formula	space group	system	method	remark	cell spin magnetic moment [μB]	maximum spin magnetic moment on a single atom [μB]
CdHg2SeO6	P-1	N substituting for O (site 1 of 6), 1 in 24	r2SCAN meta-GGA	-	1	0.605
ordered InAs$_{0.375}$Sb$_{0.625}$	R3m, no. 160	neutral V$_{\mathrm{In}}$ center (site 2 of 8), supercell of 48 atoms	GGA-PBEsol	doubtful: the moment doesn't fit the electron count, so bands are partly filled on this k-mesh	0.580	0.047
palmierite-type Ba$_{3}$Nb$_{2}$O$_{8}$	-	Lu$_{\mathrm{Ba}}$ center (6-fold site), 1 out of 12	GGA-PBEsol	doubtful	0.417	0.015
K3PdH5	P4/mbm	Ba substituting for K (10-fold site), 1 in 12	WC	-	0.998	0.034
Na$_{2}$SiTeO$_{6}$	R3, no. 146	Cl$_{\mathrm{O}}$ center (4-fold site), 1 out of 24	GGA-PBEsol	-	1	0.145
Rb$_{2}$ThSnS$_{4}$	P2/m, no. 10	Sr$_{\mathrm{Rb}}$ center (site 2 of 2), 1 out of 8	GGA-PBEsol	doubtful	0.333	0.037
RbGdTe$_{4}$	P4/nbm, no. 125	Sr$_{\mathrm{Gd}}$ center, 1 out of 4	GGA-PBEsol	doubtful	20.62	6.961
ε-InSe	P-6m2	B substituting for Se (site 2 of 2), 1 in 16	rVV10	-	1	0.107
OsClBr$_{3}$	Cc, no. 9	neutral V$_{\mathrm{Os}}$ center, supercell of 30 atoms	r²SCAN+rVV10	-	12	1.604
BaCoO$_{2}$	P3$_{1}$21, no. 152	neutral V$_{\mathrm{Co}}$ center, supercell of 36 atoms	r2SCAN meta-GGA	-	26	2.572
MgCN2	R-3m	As substituting for C, 1 in 8	DFT-LDA	-	0.999	0.336
In5Ga3P6Sb2	Fmm2	neutral Sb vacancy, 32-atom cell	GAM	doubtful: the moment doesn't fit the electron count, so bands are partly filled on this k-mesh	0.734	0.109
TlCuHfSe$_{3}$	Cmcm, no. 63	Cd$_{\mathrm{Tl}}$ center, dopant: Cd, 25%	WC	doubtful	0.344	0.045
Sr$_{5}$Cu$_{2}$O$_{8}$	I4/mmm, no. 139	neutral V$_{\mathrm{Sr}}$ center (site 2 of 2), supercell of 45 atoms	r2SCAN meta-GGA	-	1.966	0.230
CaGe$_{3}$S$_{4}$	Pm, no. 6	Al$_{\mathrm{Ge}}$ center (site 1 of 3), dopant: Al, 8.33%	HSE06 hybrid DFT	doubtful	0.000	0.000
LaZnF5	C2/c	neutral La vacancy, 28-atom cell	r2SCAN meta-GGA	-	3	0.355